Computed values

Cs3Pr2YSe6 (C2/m) by r2SCAN+rVV10 shifted to the HSE06 gap => RI (long-wavelength limit) 2.28, high-frequency dielectric constant ε_∞ 5.19, RI at 589 nm 2.43, Δn(λ → ∞) 0.086, birefringence at 589 nm 0.122, Abbe number 9.8
RbH4Cl (Pmmn) by DFT-HSE06 => computed band gap 6.54 eV